Computed values

[r2SCAN+rVV10//rev-vdW-DF2] reaction AlH3(N(CH3)3)* → AlH3* + N(CH3)3* on Al-terminated RuAl(100) precovered with 2.5 (EtCp) per nm², 1.61 nm² cell (remark: the same calculation in rev-vdW-DF2 missed its lab check on clean surfaces' barriers; the barrier may be too high, as the path starts above the reactants' lowest state; the layer rearranges into a higher form than its reference, and a lower one may exist; the search may have missed a lower arrangement of the layer; any barrier to entering the layer is left out; only an estimate, as no saddle converged): E_TS − E(gas-phase reactant) = -1.18 eV
[r2SCAN+rVV10] a free-standing (100) film of 4 cation layers cut from polar orthorhombic (Pca21) HfO2, polar axis c, with 2 H2O taken up on each face per 25 Å² cell (remark: not checked against measurements): average bond length of surface H2O bonded to 1 metal atom = 2.30 Å, average Bader charge per surface H2O with 1 cation neighbor = 0.02 e
[RPBE on rescaled r2SCAN geometries] orthorhombic nickel monosilicide in Pnma, #62, freestanding (100) thin film (t = 1.28 nm), 20 atomic layers, both faces Si-terminated and cut 0.87 Å above the next Ni layer, with 5.4 N atoms/nm² adsorbed in an ordered layer on the top face, 300 K, current along [010] (remark: not checked against measurements; partly reconstructed from the ideal cut; functionals differ widely on its moments): width-normalised ballistic conductance for a chemical potential shift of -0.2 eV = 8.76 G₀/nm, width-normalised ballistic conductance for a chemical potential shift of -0.1 eV = 8.55 G₀/nm, width-normalised ballistic conductance for a chemical potential shift of +0.1 eV = 8.96 G₀/nm, width-normalised ballistic conductance for a chemical potential shift of +0.2 eV = 8.81 G₀/nm
[r2SCAN ΔSCF on r2SCAN+rVV10 geometries] silylated SiO2 (α-cristobalite, (101) face) with 2.4 –OSi(CH₃)₃ and 2.4 residual OH per nm², N atom (in a molecule with no bond to the surface; bonded to 2 H and N) of intact adsorbed N2H4, coverage 0.61 per nm² (remark: not checked against measurements; one of several forms of this termination): ΔBE(N 1s) vs. N bonded to 2 H and N in N2H4(g) = -1.29 eV, initial-state N 1s CLS vs. N with 2 H and one N as nearest neighbors in N2H4 vapor = -0.01 eV, ΔBE_final-state(N 1s) vs. N bonded to 2 H and N in N2H4(g) = -1.28 eV
[HSE06 on r2SCAN geometries] amorphous phase of In-Ga-Zn-O with 2:3:1 cation stoichiometry, In atom (bonded to 4 O and 1 H; to 4 O without the defect; 2.40 Å from the defect) at an O vacancy holding one H (charge +1; as H on metal; the missing O was bonded to 3 In; nearest metals In at 2.0 Å, In at 2.1 Å, In at 2.4 Å, Ga at 3.1 Å and Zn at 3.3 Å) (remark: such values missed their lab check, which had only other elements; a learned potential made the glass): ¹¹⁵In NMR quadrupolar coupling parameter C_Q = 433 MHz
[a mean-field microkinetic model on r2SCAN+rVV10//rev-vdW-DF2 (worse than guessing on published processes)] thermal ALD cycle Ir(CH2CHCH2)(CO)3 / purge / O2 / purge for Ir on Ir(100), doses: 10 Pa for 2 s then 100 Pa for 10 s, with 5 s purges (remark: this model missed its lab check; the precursor already loosens a ligand as it lands; the model has no sink for the precursor's carbon, so any that stays limits growth; no growth of Ir, with solid C favoured; that may be false, as this functional puts deposition too far uphill): net Ir atom uptake per ALD cycle at 100 °C = 0.00 atoms/nm²
[r²SCAN] V_Si near the interface in SiO2/4H-SiC model 3, with SiO2 on both polar faces, 0.6 Å into the 4H-SiC from interface 1, the Si face, (0001), of 4H-SiC against SiO2, at a site bonded to 3 C + 1 O (remark: one site in one model; the defect moves or rebonds away from this site; includes a wider rearrangement of the stack; the same calculation in HSE06 missed its lab check): trap energy E_T − E_V for the 0/-2 transition, with E_V of 4H-SiC = 1.69 eV
[LAK on r2SCAN geometries] amorphous GaZnO_x (Ga/Zn = 2/1), O atom (bonded to 3 Ga; 3.16 Å from the defect) at interstitial H (charge -1; as a hydroxyl; nearest metals Ga at 2.5 Å, Zn at 2.6 Å, Ga at 2.7 Å, Zn at 2.7 Å and Zn at 2.9 Å) (remark: such values missed their lab check; a learned potential made the glass; metals trap two of the electrons; includes a lasting rearrangement of the glass): oxygen-17 quadrupolar coupling C_Q = 5.32 MHz
[r2SCAN with HSE06 band edges] PbZrO3 in Pbam, K on Pb's site, on the 4h site with 8 O neighbours at a mean 2.73 Å (remark: a further charge may be stable; this method missed its lab check): highest stable defect charge state = 1 e, lower limit of the stable charge states = -1 e
[r²SCAN] interstitial Mo in amorphous Al2SiO5, charge 0, mean over cells' lowest sites (remark: not checked against measurements; a learned potential made the glass): formation energy in the Mo-rich limit (bulk Mo reference) = 3.53 eV, solution energy relative to a free Mo atom = -2.09 eV
[PBE0-D3(BJ)//ωB97X-D3(BJ)] gas-phase adduct of RuF5 with SiHCl3 preceding the silylation step that forms Ru(SiCl3)F4 and HF, quartet (remark: not checked against measurements): enthalpy relative to the separated reactants at 298 K = -71.6 kJ mol⁻¹
[optB88-vdW on rev-vdW-DF2 geometries] bare β-Mo2N-type tetragonal W2N(001), ordered monolayer of the phosphonic acid C8H19O3P (R-PO(OH)2 → RPO3H* + ½ H2, R = octyl), 3.64 molecules per nm², 2 per cell (remark: not checked against measurements; noisy by about 0.05 eV): φ (uncoated substrate) = 4.24 eV